Simulation summary

Within DFT (r2SCAN), Zn4B6O13 (I-43m, no. 217) is found to have a crystallographic density Dx of 4.27 g/cc, a decomposition energy (negative if stable) of -39 meV/atom and an E_coh of 5.78 eV per atom.
Mo3O3Cl11 (P1) was studied in r2SCAN+U+rVV10 (remark: the magnetic order is undecided), where its magnetic moment equals 0.1 μB per atom.
Ba2MnIF5 (P2_1/m, no. 11) was studied in DFT (r2SCAN), where its crystallographic density Dx equals 5.01 g/cc, its decomposition energy (negative if stable) equals 22 meV/atom and its E_coh equals 4.85 eV per atom.
Within DFT (r2SCAN), LuPd2Pb (Pnma, no. 62) is found to have a heat of formation of -0.6 eV per atom.
Within a learned potential (on structures that it relaxed and DFT didn't), NaYGeO4 (Pnma, no. 62) (ion: Na, by: vacancy, directions: 1) is found to have a Na vacancy migration barrier from a machine-learned potential of 0.44 eV.
copper thiochromite (P2_1/c, no. 14) was studied in DFT (PBE), where its crystallographic density Dx equals 4.39 g/cc, its decomposition energy (negative if stable) equals 406 meV/atom, its E_coh equals 3.67 eV per atom and its density of states at the Fermi level equals 0.16 per eV per atom.
NiCo2FeSe4 (I-42m) was studied in DFT (r2SCAN) (remark: the magnetic order is undecided), where its magnetic moment equals 0.2 μB per atom.
Within DFT (r2SCAN), CdRh2SnSe4 (P2/m, no. 10) (nonmagnetic calculation) is found to have a crystallographic density Dx of 7.62 g/cc, an E_coh of 3.50 eV per atom and a density of states at the Fermi level of 0.518 per eV per atom.
Within HSE06+D3, Na2BiO2Cl (P-1) is found to have a volume of 17 Å3/atom.
Within rev-vdW-DF2, Ta2Te3 (C2/m) is found to have a heat of formation of -0.3 eV per atom.
CoFeVO5 (P-1, no. 2) was studied in a test of r2SCAN+U's magnetic order (no splitting calculated), where its HSE06 mean altermagnetic band splitting equals 0.000 eV.
β-yttrium trialuminide was studied in DFT (r2SCAN), where its volume equals 19 Å3/atom.